DFT results

## clean h-La2O3(0001) surface, Cl atom (bonded to 3 La of the surface) of reacted SiCl4 (split into Cl3Si (on La and O) and Cl (on La)), θ = 0.83 nm⁻²
r2SCAN ΔSCF on r2SCAN+rVV10 geometries results
remark: not checked against measurements; other products may be lower; a little less sure, as it converged slowly
Cl 2p3/2 XPS chemical shift referenced to the Cl atom bonded to Si in the free SiCl4 molecule: -4.41 eV
final-state contribution to the Cl 2p3/2 core-level shift relative to Cl bonded to Si in gas-phase SiCl4: -1.57 eV